DFT results

YAlO3 (yttrium orthoaluminate) [R-3c], +1.5% uniaxial strain along [0001], other dimensions held by PET-OMat-S (machine-learned potential) → strain energy per atom 2.504 meV atom⁻¹, uniaxial stress σ (positive in tension) 5.038 GPa